According to r2SCAN, NiAl2S3 (Cmc21) has a shear modulus of elasticity of 37 GPa and a tensile modulus of 99 GPa.
At the r2SCAN+U level, Cs4Fe5Ge4Si3O24 (P-1) shows a shear modulus of elasticity of 16 GPa and a tensile modulus of 42 GPa.